Computed values

F-terminated α-Al2O3(0001) (15.3 F/nm²), reaction Al* + 3 F* + Al(CH3)3(g) → Al vacancy + AlF2(CH3)(g) + AlF(CH3)2(g) at a top Al atom (originally bonded to 3 O and 3 F), surface unit cell of 1.37 nm²; RPBE//r²SCAN+rVV10 (remark: r2SCAN+rVV10 missed its lab check on which materials etch); total reaction energy per atom removed: 2.02 eV
(11-20)-oriented α-AlF3, reaction Al* + 3 F* + Sn(acac)2(g) → Al vacancy + AlF2(acac)(g) + SnF(acac)(g) at a top Al atom (originally bonded to 5 F), surface unit cell of 1.39 nm²; r²SCAN+rVV10 (remark: this method missed its lab check on which materials etch); total reaction energy per atom removed: 2.86 eV
NiCl2 bulk phase (R-3m), etch reaction NiCl2(s) + 2 Hacac(g) → Ni(acac)2(g) + 2 HCl(g); HSE06-D3(BJ)//r²SCAN+rVV10 (remark: only r2SCAN+rVV10 has a lab check's verdict; another spin state is close in energy); total reaction energy per atom removed: 2.26 eV
bulk HfF4 (C2/c), etch reaction HfF4(s) + 2 CH3COOH(g) → HfF2(CH3COO)2(g) + 2 HF(g); ωB97M-V//r²SCAN+rVV10 (remark: only r2SCAN+rVV10 has a lab check's verdict); total reaction energy per atom removed: 2.78 eV
BaF2 bulk phase (Fm-3m), etch reaction BaF2(s) + CH4(g) → BaF(CH3)(g) + HF(g); ωB97M-V//r²SCAN+rVV10 (remark: only r2SCAN+rVV10 has a lab check's verdict); total reaction energy per atom removed: 7.01 eV
(01-12) facet of InF3, reaction In* + 3 F* + 2 H2(g) → In vacancy + InH2F(g) + 2 HF(g) at a top In atom (originally bonded to 6 F), surface unit cell of 1.17 nm²; rev-vdW-DF2//r²SCAN+rVV10 (remark: r2SCAN+rVV10 missed its lab check on which materials etch); total reaction energy per atom removed: 4.80 eV
amorphous GaF3, reaction Ga* + 3 F* + 2 HCl(g) → Ga vacancy + GaFCl2(g) + 2 HF(g) at a top Ga atom (originally bonded to 5 F), surface unit cell of 1.39 nm²; ωB97M-V//r²SCAN+rVV10 (remark: r2SCAN+rVV10 missed its lab check on which materials etch; one site of one small amorphous model); total reaction energy per atom removed: 2.16 eV
bulk ZnO (P63mc), etch reaction ZnO(s) + 2 HCl(g) + en(g) → ZnCl2(en)(g) + H2O(g) (en = ethylenediamine); rev-vdW-DF2//r²SCAN+rVV10 (remark: only r2SCAN+rVV10 has a lab check's verdict); total reaction energy per atom removed: -1.66 eV